Calculated properties

According to TASK, an O vacancy near the interface of amorphous ZrO2 on amorphous Al2O3 (0.9 Å into the amorphous Al2O3 from interface 1) (remark: one site in one model; shallow levels aren't counted; includes a wider rearrangement of the stack; a lower structure may be missing) has a stable charge with the Fermi level at the VBM of amorphous ZrO2 of 2 e and a stable charge with the Fermi level at the CBM of amorphous ZrO2 of 0.00 e.